First-principles data

triclinic Y₃₆WMo₅O₇₂ in P1̄, #2 by r²SCAN -> E_form -3.57 eV per atom
rhombohedral ScSbS₃ in R3̄m, #166 by r²SCAN+rVV10 -> E_form -1.18 eV per atom
tetragonal MgPdIn₃ in I4mm, #107 by r²SCAN+rVV10 -> E_form -0.27 eV per atom
monoclinic Ag₃Au₇ in C2/m, #12 by r²SCAN -> E_form -0.06 eV per atom